First-principles data

At the RPBE//rev-vdW-DF2 level, a layer of atomically adsorbed chlorine on the Si termination of ZrSi2(021) (axis convention c < a < b) (slab area 0.92 × 10⁻¹⁴ cm² per cell) (remark: not checked against measurements) shows an adlayer formation energy per adsorbate at 1.1/nm², with gas-phase Cl2 as the reference state of -2.14 eV, an adlayer formation energy per adsorbate at 3.3/nm², with gas-phase Cl2 as the reference state of -2.08 eV, an adlayer formation energy per adsorbate at 4.4/nm², with gas-phase Cl2 as the reference state of -1.98 eV, an adlayer formation energy per adsorbate at 5.5/nm², with gas-phase Cl2 as the reference state of -1.84 eV and an adlayer formation energy per adsorbate at 6.6/nm², with gas-phase Cl2 as the reference state of -1.76 eV.
According to rev-vdW-DF2, an adlayer of CH3CH(CH3)O on Si-terminated C49-TiSi2(021) (axes a < c < b) (1.36 nm² cell) (remark: not checked against measurements) has a Ē_f per adsorbate (θ = 5.2 nm⁻², zero of energy: CH4(g), H2O(g), H2(g)) of 1.08 eV and a Ē_f per adsorbate (θ = 5.9 nm⁻², zero of energy: CH4(g), H2O(g), H2(g)) of 1.30 eV.